GGA-PBEsol predicts that NiAu (space group P4/mmm) (spins alternating (001) planes) (remark: doubtful: it includes the strain energy of another functional's geometry) has an energy relative to the ferromagnetic start of 0.14 meV per Ni atom.

r²SCAN gives orthorhombic ZnGeN2 (space group Ima2, orthorhombic) (P = 20 GPa) a calculated band gap of 0.2 eV. In experiments on ZnGeN2 (orthorhombic, Pna21) at ambient pressure, the band gap is 3.3 eV.

MACE-MPA-0 (machine-learned potential) predicts that Al5P3As2 (space group R3m) (+1% uniaxial strain along [0001]) (remark: without LO-TO splitting) has a highest zone-center phonon frequency of 430 cm-1.

GGA-PBEsol gives cubic CoTi2 (space group Fm-3m, cubic) a lowest optical phonon at the zone centre (negative if imaginary) of 244.3 cm⁻¹.

PBEsol+D3(BJ) predicts that Cd3In (space group Immm) (+1.6% uniaxial strain along [100]) (remark: doubtful) has a mean Fermi velocity of 12.55 10⁵ m/s and an energy relative to the unstrained cell of 2.076 meV/atom.

LDA predicts that orthorhombic PbO (space group Pmn21, orthorhombic) (remark: without LO-TO splitting) has a highest zone-center phonon frequency of 420 cm-1.

GGA-PBE predicts that Mg2CdWTe6 (space group I4/m) (remark: doubtful: it includes the strain energy of another functional's geometry) has a formation energy of 0.1 eV/atom.

PBE+D3(BJ) predicts that Pt3Ni2Ge2Si3 (space group Cmmm) (at 8 GPa) has a density of states within about 0.2 eV of the Fermi level of 0.414 states/eV per atom.